rev-vdW-DF2 gives splitting of Ru(CH$_{2}$CHCH$_{2}$)$_{2}$* into co-products Ru(CH$_{2}$CHCH$_{2}$)* and CH$_{2}$CHCH$_{2}$* on the (0001) face of ruthenium (remark: this method puts whole depositions too far uphill) an energy change of the surface reaction, each species adsorbed on its own of -0.13 eV.
rev-vdW-DF2//r²SCAN+rVV10 predicts that the reaction MoCl5 → MoCl4* + Cl* at a full inhibitor layer of methanethiol (bound by MeSH → CH3S* + ½ H2; 7.8 per nm²) on bare Mo(110) (1.54 nm² cell) (remark: not checked against measurements; a product has no bond to the surface, and might desorb) has a ΔE, separated reactants → adsorbed products of -0.95 eV.